Computed values

When CdB2GeO6 (R-3) is calculated with PET-OMAD-S (machine-learned potential) (remark: without LO-TO splitting), the top optical phonon is 1218 cm-1. When the Cd-Sc-Pd compound Cd2ScPd2 (C2/m) is calculated with DFT (PBEsol) (remark: without LO-TO splitting), the top optical phonon is 223 cm-1. We ran MACE-MPA-0 (machine-learned potential) on Ba2SrRuO6 (R-3) (remark: not the ground state; without LO-TO splitting) and found that its top optical phonon is 685 cm-1. We ran N12 on the potassium indium oxide KInO2 (P6_3/mmc) (under biaxial strain of +1% in the (11-20) plane) (remark: without LO-TO splitting) and found that its top optical phonon is 497 cm-1. We ran SevenNet-0 (machine-learned potential) on PtS (R3m) and found that its energy of formation is -0.21 eV/atom. As measured, PtS (cooperite, P42/mmc) has a formation enthalpy of -81.6 kJ/mol. When TiRuCN (Pmm2) is calculated with HISS, the density of states within about 0.2 eV of the Fermi level is 0.347 states/eV per atom and the mean Fermi velocity is 2.828 10⁵ m/s. We ran MACE-MPA-0 (machine-learned potential) on the lanthanum silver silicide LaAgSi (I4_1md) (at the lattice parameters of LaZnSi) and found that its lowest optical phonon at the zone centre (negative if imaginary) is 78.31 cm⁻¹. We ran HSE06 hybrid DFT on CrNi3Zn2 (P4/mmm) and found that its lowest optical phonon at the zone centre (negative if imaginary) is 104.6 cm⁻¹. We ran GLLB-SC on YHSe2 (P2_1/m) and found that its mean electron mass is 1.13 m_e. When HfTa2CN2 (Immm) is calculated with HSE06 hybrid DFT, the density of states within about 0.2 eV of the Fermi level is 0.225 states/eV per atom. When HgIn2PbCl4 (C2/m) is calculated with HSE06 hybrid DFT, the mean electron mass is 0.43 m_e. When MgCd2Se2Te (Cm) is calculated with HSE06 hybrid DFT, the theoretical band gap is 1.60 eV.